Calculated properties

formula	space group	method	mean distance from the Br site to its first shell of neighbours [Å]
monoclinic HgLiBr$_{3}$	No. 12	r2SCAN+D3(BJ)	2.663
monoclinic Li$_{3}$RbCsBr$_{5}$	No. 8	HSE06 hybrid DFT	2.546
TlSbBr6	C2/m	DFT (PBEsol)	2.586